We ran SevenNet-l3i5 (machine-learned potential) on Pt2NiAl3 in Ibam and found that its volume is 17.1 Å³/atom. When GaNi2Al in Fm-3m is calculated with PBEsol, the volume is 11.8 Å³/atom. We ran r2SCAN on Nb3Pd in Pm-3n and found that its formation energy is -0.17 eV/atom. We ran TM on In5BN5P in Cm and found that its computed band gap is 0.00 eV. When Mn3Sn in Fm-3m is calculated with PBEsol+SOC (remark: not the ground state), the net magnetic moment is 1.73 μB/atom. We ran PBE0 on NaScSSe in R3m and found that its computed band gap is 3.06 eV. We ran PBEsol on Ga2PAs in P4/mmm and found that its density of states within about 0.2 eV of the Fermi level is 0.475 states/eV per atom and its mean Fermi velocity is 7.726 10⁵ m/s. We ran PBEsol on PtPdCo3 in Imm2 and found that its density of states within about 0.2 eV of the Fermi level is 0.956 states/eV per atom, its spin polarisation near the Fermi level is -64.82 % and its largest spin moment on one atom is 1.875 μB. We ran PET-OMAD-S (machine-learned potential) on Sb4Se3 in R-3m and found that its lowest optical phonon at the zone centre (negative if imaginary) is 31.61 cm⁻¹. When CaIn2SnO6 in R-3 is calculated with r2SCAN, the elastic constant C33 is 113.9 GPa, the elastic constant C44 is 39.06 GPa, the Poisson's ratio (Hill average) is 0.263, the longitudinal speed of sound in a polycrystal is 5.665 km/s, the transverse speed of sound in a polycrystal is 3.212 km/s and the elastic Debye temperature is 436.6 K. When SrTa2O6 in P4/mmm (under biaxial strain of +2% in the (001) plane) is calculated with MN12-L (remark: doubtful), the mean electron effective mass is 0.44 m_e. When AuSbTe in C2/c is calculated with r2SCAN, the formation energy is -0.14 eV/atom. We ran HSE06 on InGa3BP5 in R3m (under biaxial strain of -1.5% in the (11-20) plane) and found that its computed smallest direct gap is 0.890 eV, its energy relative to the unstrained cell is 5.786 meV/atom and its mean in-plane stress, positive in tension is -3.008 GPa. We ran r2SCAN on Ti4CoPt in P4/mmm and found that its density of states within about 0.2 eV of the Fermi level is 0.580 states/eV per atom, its spin polarisation near the Fermi level is 3.99 %, its shear modulus (Hill average) is 73.70 GPa, its Young's modulus (Hill average) is 190.9 GPa, its elastic constant C11 is 243.5 GPa and its elastic constant C12 is 99.77 GPa. When TiRhAgAl in I-4m2 is calculated with r2SCAN, the density of states within about 0.2 eV of the Fermi level is 0.802 states/eV per atom and the mean Fermi velocity is 2.684 10⁵ m/s. When Ga2Te2ClBr in P-1 (P-1 order with 50% unlike pairs) is calculated with HSE06+D3(BJ) (remark: doubtful: it includes the strain energy of another functional's geometry), the energy relative to the Cm order is 0.471 meV/atom. When Mo3WO12 in Cm (under biaxial strain of +2% in the (001) plane) is calculated with SOGGA11 (remark: doubtful), the hole mass (harmonic mean over directions) is 2.173 m_e. When In2GaP2As in Cm is calculated with WC, the computed band gap is 0.31 eV. When RhC6N6H3 in P-31m (under biaxial strain of -1.2% in the (0001) plane) is calculated with PBEsol (remark: doubtful), the mean electron effective mass is 1.97 m_e. We ran HSE06+D3 on CdSn3O4 in I4mm and found that its computed band gap is 0.82 eV. We ran DD-r²SCANH on CdBe4SSe4 in R3m and found that its computed band gap is 2.59 eV. We ran PET-MAD-S 1.6+D3(BJ) (machine-learned potential) on AlB4N5 in I-4m2 (under biaxial strain of -0.5% in the (100) plane) and found that its volume is 6.6 Å³/atom. We ran r2SCAN on CaHOBr in P63mc and found that its density is 3.273 g/cm³, its mean distance to the nearest neighbour is 1.771 Å, its lattice constant a is 3.935 Å, its lattice constant c is 10.37 Å and its mean distance from the Ca site to its 3 nearest neighbours is 2.356 Å. When V6NiBi2 in P-62m is calculated with PBEsol, the bulk modulus is 138 GPa.